Calculated properties

DFT-r2SCAN predicts that SrCa2SnS4 (No. 8) has a volume of 24.9 Å³ per atom.

DFT-r2SCAN gives Ti3Nb2WAl2 (No. 160) a volume of 16.6 Å³ per atom.